clean CoSi2(111) surface with Si–Co–Si trilayer termination, C atom (bonded to 3 H and C; one of 2 alike) of intact adsorbed iPrOH, surface coverage 0.91 nm⁻² / r2SCAN ΔSCF on r2SCAN+rVV10 geometries (remark: not checked against measurements; the hole is probably overscreened in this small cell) / core-level C 1s binding-energy shift (relative to C bonded to 3 H and C in gaseous iPrOH, after adding the adsorbate-free surface's work function): 0.21 eV / final-state (screening) part of the C 1s shift (relative to C bonded to 3 H and C in gaseous iPrOH, after adding the adsorbate-free surface's work function): -1.61 eV